Within collision-limit rate theory on PBE0-D3(BJ)//ωB97X-D3(BJ), the protolytic elimination of HCl from In(CH3O)Cl2 + CH3OH to form In(CH3O)2Cl in the gas phase (remark: the same calculation in ωB97M-V missed its lab check on rates; no saddle was found, and the real rate may be far lower) is found to have an upper bound on log10 k_HPL at 100 °C (k in cm³/molecule/s) of -22.6, an upper bound on log10 k_HPL at 200 °C (k in cm³/molecule/s) of -20.0, an upper bound on log10 k_HPL at 300 °C (k in cm³/molecule/s) of -18.3 and an upper bound on log10 k_HPL at 400 °C (k in cm³/molecule/s) of -17.1. a t-ZrO2 (101) slab in vacuum (P42/nmc, 6 cation layers) (H2O adsorbed on both surfaces at 2 per 45 Å² each, indexed to lattice parameters 3.6, 3.6 and 5.2 Å) was studied in LDA on r2SCAN+rVV10 geometries (remark: not checked against measurements), where its energy with respect to the bulk monoclinic (P21/c) phase and isolated H2O at 0 K equals 130.7 meV per cation and its relative energy of the parent bulk polymorph, referenced to bulk monoclinic P21/c equals 54.7 meV per cation. An O atom (bonded to 1 In and 2 Ga; 2.60 Å from the defect) at an O vacancy with one H 2.8 Å away (charge -1; as H on metal; the missing O was bonded to 3 In and 1 Ga; the metals nearest to the vacant site are Ga at 1.4 Å, In at 2.0 Å, In at 2.5 Å, In at 3.6 Å and Ga at 3.9 Å) in amorphous mixed oxide of indium, gallium and zinc in the atomic proportions 3:1:1 was studied in LAK on r2SCAN geometries (remark: such values missed their lab check; a learned potential made the glass; metals trap two of the electrons, and in HSE06 such forms are almost never as stable as charge +1), where its electric quadrupole coupling constant C_Q of the O-17 nucleus equals 5.76 MHz. Within r2SCAN+rVV10, a single Ni atom adsorbed on the Ir(111) surface at a biaxial tensile strain of 1.5% (remark: this method missed its lab check on metal adatoms; the program warned about an electronic state; functionals disagree on its spin) is found to have an adsorption energy relative to the free atom (negative = bound) of -4.152 eV. Within DFT-PBEsol, the [01-1]-oriented step edge, as found on vicinal surfaces inclined toward (111), on the (211) face of cubic W [Im-3m] (average over 12-fold coordinated W atoms (neighbors within 3.28 Å) on the stepped (322) surface with 9.1 Å wide terraces and unreconstructed single-layer steps) is found to have a displacement u⊥ from the bulk lattice site (normal to the vicinal plane, positive outwards) of 0.01 Å, an average change from bulk in the lengths of bonds to neighboring atoms of -1.1 % and a centre of the occupied d band (εd − EF) of -2.75 eV. The etch step (*Si)2SiCl2 → the surface without it + SiCl2(g) (SiCl2 leaving; once the site has reacted with 1 Cl2) on Si(111) with one Cl bonded to every outermost Si atom (1.15 nm² supercell) was studied in r2SCAN+rVV10 (remark: this method missed its lab check on barriers; a structure isn't fully relaxed; an adsorbed atom starts beneath the surface; includes the strain of a crowded layer; its electronic state is in doubt), where its activation energy Ea equals 1.02 eV. the product complex for the gas-phase protonolysis reaction RhClI2 + HI → RhI3 + HCl (2S+1 = 1) was studied in ωB97X-D3(BJ), where its Hirshfeld charge of the first reactant fragment equals -0.03 e. Within HSE06 (partly with r2SCAN force constants) + T-matrix, interstitial Cu in bixbyite In2O3 [Ia-3] (charge +1) (remark: not checked against measurements; the defect's scattering is probably a little low; a charged defect's resonance can depend on the cell's size) is found to have a lowest resonance frequency of phonon scattering from scattering phase shifts, sharp and broad resonances alike of 1.5 THz. The reaction Si-C + H2S → Si-SH + H-C of one molecule with one Si-C bond in amorphous SiOCN with 11% H (modelled as Si40O40N18C10H14) (at one 1.88 Å bond picked as typical, with the attacked Si bonded to 2 O, 1 N and 1 C, and the leaving C to 2 H and 2 Si at angles of 106°, 106° and 129° to the bond) was studied in rev-vdW-DF2 on r2SCAN+rVV10 geometries (remark: the same calculation in r2SCAN+rVV10 missed its lab check on reaction energies; the glass is a bond-switching model), where its ΔE_rxn (vs. free molecule + empty glass, negative = favourable) equals 1.37 eV. Within harmonic transition-state theory on r2SCAN+rVV10//rev-vdW-DF2, the reaction NH3* → NH2* + H* on Si-terminated TaSi2(10-12) precovered with 7.9 N per nm² (1.53 nm² cell) (remark: the same calculation in rev-vdW-DF2 missed its lab check on clean surfaces' barriers; the barrier may be too high, as the path starts above the reactants' lowest state; the surface itself rearranges; the layer rearranges into a higher form than its reference, and a lower one may exist; the search may have missed a lower arrangement of the layer; may include a further rebuilding of the surface; any barrier to entering the layer is left out) is found to have a log10 γ (reaction probability per gas-phase collision with the surface, no blocking by the layer, 300 °C) of -0.3. The band of the bend of CH bonded to two C and Ru (mixed with the C-C stretch of CH bonded to two C and Ru; the highest in wavenumber of 5 such; 2 modes per cell) at the reacting site before the step O-Ru(C5H5)* + H2O + H2O → O-Ru(OH)* + CpH + H2O (earlier: RuCp2 binds at O-H and loses Cp as CpH) on alpha-cristobalite SiO2 (101) surface carrying 4.9 × 10¹⁴ single silanols/cm² (1.6 nm² surface cell) was studied in rev-vdW-DF2 (remark: such values missed their lab check in r2SCAN+rVV10), where its harmonic band position averaged over modes with intensities as weights equals 1377 cm⁻¹. the reaction Zr(C2H4)Cp2Cl* → ZrCp2Cl* + C2H4* on Al-terminated D023-ZrAl3(110) was studied in r2SCAN+rVV10//rev-vdW-DF2 (remark: this method puts whole depositions too far uphill), where its ΔE of reaction with adsorbates at infinite separation equals -0.38 eV.